First-principles data

the aqueous cleavage of the Si-Si bond of Si(SiH3)2(OH)-SiH3 (a cluster model of silicon) by HF, 1 further explicit water, etchant at 1 mol/L, associative path by r2SCAN-D4/SMD//B3LYP-D4 (remark: this method missed its lab check) -> Gibbs energy of the reactant complex relative to the separated reactants (25 °C) 16.6 kJ/mol, Gibbs energy of the first transition state relative to the separated reactants (Si-F forms and H transfer, 25 °C) 93.9 kJ/mol, Gibbs energy of the first intermediate relative to the separated reactants (adduct, 25 °C) 60.2 kJ/mol, Gibbs energy of the second intermediate relative to the separated reactants (with the bond broken and a new group on the center, 25 °C) 129.3 kJ/mol, Gibbs energy of the third transition state relative to the separated reactants (H transfer, 25 °C) 125.4 kJ/mol, Gibbs energy of the product complex relative to the separated reactants (25 °C) -80.6 kJ/mol
TiN [Fm-3m], 1/2[1-10](110) slip, under 2% compressive biaxial strain in the plane by r2SCAN (remark: not checked against measurements) -> unstable stacking fault energy (relaxed only along the normal) 1559 mJ/m², fraction of the slip at the energy's maximum (relaxed only along the normal) 0.5, greatest restoring stress (relaxed only along the normal) 26.25 GPa
amorphous In-Ga oxide (In:Ga = 3:1), O atom (neighbours Ga at 1.88 Å (which has 4 O), Ga at 1.94 Å (5 O), In at 2.12 Å (5 O); 2.93 Å from the defect) at an O vacancy (charge 0; the missing O was bonded to 3 In and 1 Ga; nearest metals Ga at 1.6 Å, In at 1.9 Å, In at 2.4 Å, In at 2.5 Å and In at 3.7 Å), 1 eV broadening, energy scale calibrated to ZnO's measured peak by r2SCAN with half a core hole (remark: not checked against measurements; a learned potential made the glass) -> peak cross-section of the O K-edge absorption (1st of 5 peaks) 0.79 Mb, peak cross-section of the O K-edge absorption (2nd of 5 peaks) 0.85 Mb, peak cross-section of the O K-edge absorption (3rd of 5 peaks) 0.76 Mb, peak cross-section of the O K-edge absorption (4th of 5 peaks) 0.72 Mb, peak cross-section of the O K-edge absorption (5th of 5 peaks) 0.82 Mb
V_W on the bcc W(111) surface, in a larger cell of 135 sites, ideal cut by RPBE (remark: the same calculation in r2SCAN missed its lab check on pure metals' adatoms; this ideal face wouldn't be stable in equilibrium) -> migration barrier 1.91 eV
hydroxyl-terminated m-HfO2(-111) with 2.3 terminal and 2.3 bridging OH groups per nm², etch step *Hf + *OH + HCl(g) → *Hf-Cl + H2O(g) (HCl turning OH into H2O), 1.31 nm² cell by ωB97M-V//r2SCAN+rVV10 (remark: not checked against measurements; a better way to the gas may need less; other bonds change too) -> desorption energy of the gaseous product 3.15 eV
gas-phase reaction RuO4 + HOSiH2OSiH2OH → RuO3(OSiH2OSiH2OH)(OH), second reactant: a molecular model of a pair of neighbouring silanols; surface modeled: silica by ωB97X-D3(BJ) -> activation entropy at 298 K and 1 bar (from separated reactants, singlet path) -182.0 J/(mol K), zero-point contribution to the activation enthalpy (from separated reactants, singlet path) -3.5 kJ/mol
amorphous In-Ga-Zn oxide (In:Ga:Zn = 2:1:2), In atom (with a share of the trapped electrons; neighbours O at 2.18, 2.21, 2.21, 2.34 and 2.36 Å; nearest metal In at 2.90 Å; 2.64 Å from the defect) at interstitial H (charge -1; as a hydroxyl; nearest metals In at 2.6 Å, In at 2.6 Å, Zn at 2.7 Å, Zn at 2.8 Å and Zn at 3.0 Å) by HSE06 on r2SCAN geometries (remark: such values missed their lab check, which had only other elements; a learned potential made the glass; it may ionize in a larger cell; metals trap two of the electrons, and in HSE06 such forms are almost never as stable as charge +1; includes a lasting rearrangement of the glass; the sign means little, as η is near 1) -> quadrupole coupling C_Q of ¹¹⁵In 151 MHz, field-gradient asymmetry η 0.99
free pair of neutral hydrogen and bromine atoms, lowest electronic state found by scalar-relativistic r2SCAN -> highest occupied orbital energy (1.2 Å apart) -7.87 eV
Al3Sc [Pm-3m], Ga on Sc's site at the coherent twin boundary on (111), a mirror twin by r2SCAN (VASP) -> Bader charge of Ga (on the site nearest the fault plane) -0.5 e, shortest Ga-Al distance (on the site nearest the fault plane) 2.824 Å, displacement of Ga off its site (on the site nearest the fault plane) 0.00 Å, Bader charge of Ga (far from the fault) -0.5 e, shortest Ga-Al distance (far from the fault) 2.825 Å, displacement of Ga off its site (far from the fault) 0.05 Å
amorphous In-Ga-Zn-O (In:Ga:Zn = 2:1:1), O atom (bonded to 2 In and 1 Ga; 3.66 Å from the defect) at interstitial H (charge -1; as H on metal; nearest metals In at 1.9 Å, In at 2.0 Å, Ga at 3.2 Å, Ga at 3.3 Å and In at 3.3 Å) by r2SCAN (remark: not checked against measurements; a learned potential made the glass; usually not the lowest form at this charge; without the cell's charged background, about 0.2 eV higher per unit of positive charge; with the core hole its sign may differ) -> initial-state O 1s binding-energy shift (relative to its element's mean in the defect-free film) -0.35 eV, initial-state O 1s binding-energy shift (relative to the same atom without the defect) -0.03 eV
hexagonal MoTe2, substitutional W on the Mo site (W_Mo) by HSE06 (remark: a further charge may be stable) -> only stable charge 0.00 e
P42/nmc tetragonal Hf0.5Zr0.5O2, Ba on 6.25% of cation sites, compensating O vacancies on 3.12% of O sites, clamped to the polar phase's (001) plane at -2% biaxial strain, in its own lowest orientation, one quasi-random Hf15Zr15Ba2O62 cell by PBEsol (remark: the same calculation in r2SCAN+rVV10 missed its lab check; the tetragonal cell is distorted, and is tetragonal only on average) -> mean static permittivity (at fixed strain) 27.9, static permittivity normal to the film (at fixed strain, with its fourfold axis along the film's normal) 24.9, lowest principal static permittivity (at fixed strain) 24.1, middle principal static permittivity (at fixed strain) 28.7, highest principal static permittivity (at fixed strain) 31.1
unsupported 6-cation-layer Hf0.5Zr0.5O2 (100) slab cleaved from the centrosymmetric orthorhombic Pbcn phase, indexed on a 4.9 × 5.7 × 5.2 Å cell, Hf and Zr in alternate planes, at -1.5% biaxial strain, bare by r2SCAN+rVV10 (remark: not checked against measurements; it may have no barrier to the lower form; only metastable; the k-mesh can miss a band edge) -> ionisation energy (face with the higher vacuum level) 7.71 eV, ionisation energy (face with the lower vacuum level) 7.27 eV, electron affinity (face with the higher vacuum level) 3.63 eV, electron affinity (face with the lower vacuum level) 3.19 eV, calculated band gap (counting any surface states) 4.08 eV
gas-phase protolysis Rh(C2H4)2Cp + CH3OH → Rh(C2H4)2(CH3O) + CpH by r2SCAN-D4//ωB97X-D3(BJ) (remark: the same calculation in ωB97M-V missed its lab check on transition metals' reaction enthalpies) -> reaction enthalpy at 298 K 153.3 kJ/mol
bare (110) face of molybdenum, tricarbonyl(cycloheptatriene)molybdenum adsorbed on a full inhibitor layer of ethanol (bound by EtOH → C2H5O* + ½ H2; 5.9 per nm²), 1.54 nm² cell by r2SCAN+rVV10 (remark: not checked against measurements; it binds more strongly between the inhibitors) -> molecular adsorption energy (negative if bound) -0.57 eV
structurally rearranged OH-functionalized amorphous InGaZnO4 surface following OH-to-Cl ligand exchange at 3.4 nm⁻², reaction OH(surface) + HCl(g) → Cl(surface) + H2O(g), 1.16 nm² cell by rev-vdW-DF2//r2SCAN+rVV10 (remark: not checked against measurements; a rebuilt layer, which a real surface needn't reach; one patch of a glass that a learned potential made) -> mean reaction energy (from zero up to this coverage) -0.62 eV, mean reaction energy (from 1.7 per nm² up to this coverage) -0.45 eV